Calculated properties

Crystal; System; Theory; Remark; Result
CoAl(110) slab with Al/Co termination carrying adsorbed Al(CH3CH(CH2)CH3)F2; -; optB88-vdW//rev-vdW-DF2; the same calculation in rev-vdW-DF2 missed its lab check; "adsorption energy (negative if bound) -2.01 eV; formation energy (against Al(s), CH4(g), HF(g) and H2(g)) -2.43 eV"
antipolar orthorhombic Pbca Hf0.5Zr0.5O2 with a neodymium cation fraction of 12.5% and a compensating oxygen-vacancy concentration of 3.12% of O sites; stress-free, one quasi-random Hf14Zr14Nd4O62 cell; r²SCAN+rVV10; "not checked against measurements; 4f levels left out"; calculated band gap (counting any defect levels) 4.14 eV
hydrogen interstitial (H_i) in low-density amorphous InGaZnO4, density 4.75 g/cc; 168-atom sample no. 6; HSE06 + transition-state theory with r²SCAN prefactors; "a learned potential made the glass; the activation energy is too high, to judge by measurements"; "activation energy of the defect's diffusivity (charge +1, 100 to 400 °C) 1.41 eV; log10 of the diffusivity's Arrhenius prefactor in cm²/s (charge +1, 100 to 400 °C) -1.7"
parallel PtSe2 (top)/HfS2 (bottom) bilayer along the AbC AbC → AbC BcA sliding path; sites lettered from the bottom, anions in capitals, strained to a common lattice; rev-vdW-DF2; not checked against measurements; "lattice constant 3.663 Å; change in the electrostatic potential step (vacuum above minus below) 71.7 mV; switchable 2D polarization (half the magnitude of the change in the vertical dipole per area) 0.317 pC/m"